First-principles data

pristine NiSi(010) in the Pnma setting with b as the smallest lattice parameter, surface Ni atom (bonded to 5 Si, and to Cr of the adsorbate; 0.1 Å above the adsorbate-free surface's top heavy atom) beside reacted Cr(CO)6 (split into C5CrO5 (on Ni and Si) and CO (on Ni)), adsorption density 0.89 nm⁻²; r2SCAN ΔSCF on r2SCAN+rVV10 geometries (remark: its lab check passed, but had no case like this; the thin slab distorts; the surface is metastable, as it has a lower form; other products may be lower); Ni 2p3/2 chemical shift referenced to the substrate's own Ni 2p3/2 line -0.76 eV; Ni 2p3/2 core-level shift excluding final-state screening, relative to the same line of the substrate -0.56 eV; core-hole screening contribution to the Ni 2p3/2 BE shift relative to the substrate signal -0.20 eV